Computed values

Within GGA-PBEsol, C2N2Nb3V [Pmm2] is found to have a θ_D from the mean sound velocity of 740.0 K.

Al2As2GaN [Imm2] was studied in GGA-PBEsol, where its θ_D from the mean sound velocity equals 421.5 K.

Within PET-OMat-S (machine-learned potential), Cd4SeS2Te [Cm] is found to have a θ_D from the mean sound velocity of 184.3 K.

PdCuO2 [R-3m] was studied in LDA, where its θ_D from the mean sound velocity equals 399.2 K.

PdV [P4/mmm] was studied in LDA, where its θ_D from the mean sound velocity equals 473.5 K.

Within GGA-PBEsol, O4WY [Cmmm] is found to have a θ_D from the mean sound velocity of 448.5 K.

CdCl2FrI [P4/mmm] was studied in PET-MAD-S 1.6 (machine-learned potential), where its θ_D from the mean sound velocity equals 162.9 K.

MgS3Zn2 [P3m1] was studied in GGA-PBEsol, where its θ_D from the mean sound velocity equals 340.8 K.

Mg2CdZn2Te5 [I-4m2] was studied in GGA-PBEsol, where its θ_D from the mean sound velocity equals 189.2 K.

Within GGA-PBEsol, Cl6MgTlY [P312] is found to have a θ_D from the mean sound velocity of 162.6 K.

NbP2Ti [R3m] was studied in GGA-PBEsol, where its θ_D from the mean sound velocity equals 538.2 K.

Within HSE06, HScSe [P-6m2] is found to have a θ_D from the mean sound velocity of 540.2 K.

chalcopyrite GaLiSe2 was studied in N12, where its θ_D from the mean sound velocity equals 246.7 K.

Within GGA-PBEsol, Al6BGaN8 [P-4m2] is found to have a θ_D from the mean sound velocity of 907.0 K.

Ag2PtZn [P4mm] was studied in GGA-PBEsol, where its θ_D from the mean sound velocity equals 256.9 K.

Within HSE06, LiCaScF6 [P-6] is found to have a θ_D from the mean sound velocity of 521.1 K.

Within GGA-PBEsol, Ni2Pd2V [C2/m] is found to have a θ_D from the mean sound velocity of 400.5 K.

GeNbNi [P-62m] was studied in PET-OMat-S (machine-learned potential), where its θ_D from the mean sound velocity equals 369.3 K.

Within Stillinger-Weber (force field), ordered Zn0.75Hg0.25S0.75Se0.25 [Amm2] is found to have a θ_D from the mean sound velocity of 287.2 K.

CaTiTeO6 [P312] was studied in GGA-PBEsol, where its θ_D from the mean sound velocity equals 474.2 K.

ScSi [Pnma] was studied in r²SCAN, where its θ_D from the mean sound velocity equals 610.6 K.

Within GGA-PBEsol, ScZr2PdCu2Al3 [Amm2] is found to have a θ_D from the mean sound velocity of 413.7 K.

Within GGA-PBEsol, ordered Cs0.5K0.5Br [R-3m] is found to have a θ_D from the mean sound velocity of 135.1 K.

Within GGA-PBEsol, BiCuS4Ti [Imma] is found to have a θ_D from the mean sound velocity of 313.6 K.

Ba2GaPd3 [Pmm2] was studied in GGA-PBEsol, where its θ_D from the mean sound velocity equals 183.8 K.

ordered Sc0.75In0.25N [Pmmm] was studied in GGA-PBEsol, where its θ_D from the mean sound velocity equals 728.6 K.

Al2As4BGa [Pmm2] was studied in PET-OMat-S (machine-learned potential), where its θ_D from the mean sound velocity equals 398.3 K.

ordered TiP0.25Sb0.75 [Cmmm] was studied in r²SCAN, where its θ_D from the mean sound velocity equals 361.3 K.

Within MACE-MPA-0+D3(BJ) (machine-learned potential), ordered Na0.75Li0.25Cl0.75Br0.25 [P4/mmm] is found to have a θ_D from the mean sound velocity of 308.5 K.

TiNb2Mo3 [Cmmm] was studied in GGA-PBEsol, where its θ_D from the mean sound velocity equals 326.5 K.

BrCl2K [R-3m] was studied in vdW-DF2, where its θ_D from the mean sound velocity equals 122.0 K.

Within PET-OMAD-S (machine-learned potential), Pb3SSe3Zn [Amm2] is found to have a θ_D from the mean sound velocity of 159.0 K.